Formula, Case, Method, Remark, Result
amorphous Mo45N30O25 (a-Mo45N30O25), quenched from the melt, DFT (PBEsol), a learned potential made the glass, typical distance from O to the nearest O 2.59 Å; typical distance from O to the nearest N 2.64 Å; typical distance from O to the nearest Mo 2.00 Å; typical distance from N to the nearest N 2.75 Å; typical distance from N to the nearest Mo 1.98 Å; typical distance from Mo to the nearest Mo 2.63 Å
amorphous Ru72Si18O10 (a-Ru72Si18O10), quenched from the melt, DFT (PBEsol), "its elements have begun to separate, so it may depend on the cell's size; a learned potential made the glass", typical distance from O to the nearest O 2.51 Å; typical distance from O to the nearest Si 1.67 Å; typical distance from O to the nearest Ru 2.14 Å; typical distance from Si to the nearest Si 3.01 Å; typical distance from Si to the nearest Ru 2.36 Å; typical distance from Ru to the nearest Ru 2.51 Å